Simulation summary

Task: estimate the PBEsol on rescaled r2SCAN geometries result for an Ar_i center in Ti5Si3 in P63/mcm (Ar partial pressure 1 bar, compound phases not considered) (remark: not checked against measurements).
Answer: log₁₀ c_eq (dissolved Ar atoms per host atom, T = 100 °C) -68.0, log₁₀ c_eq (dissolved Ar atoms per host atom, T = 400 °C) -41.0 and log₁₀ c_eq (dissolved Ar atoms per host atom, T = 800 °C) -28.5